Simulation summary

1. InGaPAs (R3m), (11-20) surface, 6.2 Å film: HSE06@PBE electron affinity 4.39 eV
2. trigonal Hf2NbCN2 (P3m1), Mo_Hf (next to 6 N), 1/8 substitution: TPSS density of states within about 0.4 eV of the Fermi level 0.280 states/eV per atom
3. delta-AuSn (P63/mmc), (11-20) surface, 4.3 Å film: GGA-PBE calculated band gap 0.00 eV; vs measured: bulk AuSn (B8_1, P63/mmc): band gap = 0 eV (a metal, no gap)
4. Cu3P (P-3c1), neutral Cu vacancy (next to 3 P), 24-atom cell: GGA-PBE density of states within about 0.4 eV of the Fermi level 0.186 states/eV per atom